Computed values

crystal, space group, system, functional, result, measured
NaCdSb, Pnma, +0.8% biaxial strain in the (001) plane, DFT-PBEsol, frequency of the lowest Γ-point optical mode (negative values denote imaginary frequencies) 33.32 cm^-1, -
Fe, Im-3m, started as Fmmm, MEAM (force field), B0 173 GPa, "bulk modulus 167 GPa (α (bcc), 300 K)"
NbOBrI, -, 2D form, HSE06@PBE, conduction band minimum below the vacuum level 3.80 eV, -
HfSi3O8, "Cmmm, #65", -, DFT-PBEsol, hole eff. mass (directional harmonic avg.) 1.642 mₑ, -